r2SCAN+rVV10 gives the reaction Ru(acac)2(CO)2 → Ru(acac)2(CO)* + CO* (Ru(acac)2(CO)2 = bis(acetylacetonato)dicarbonylruthenium) on bare Ru(0001) (1.57 nm² cell) a Bader atomic charge of the C atom taking part in the reaction, at the transition state of 0.86 e.